DFT results

crystal; space group; functional; B_0 [GPa]
FePtSb4; P2/m; DFT (r2SCAN); 92
V3Mo2Al; P4/mmm; DFT (r2SCAN); 178